DFT results

Task: estimate the r2SCAN result for an O vacancy with 2 La in place of 2 Hf beside it near the interface of orthorhombic HfO2(100) on amorphous SiO2 (in o-HfO2, 0.3 Å away from interface 1) (remark: one site in one model; the same calculation in HSE06 missed its lab check).
Answer: (0/-2) charge transition level above the VBM of orthorhombic HfO2 3.98 eV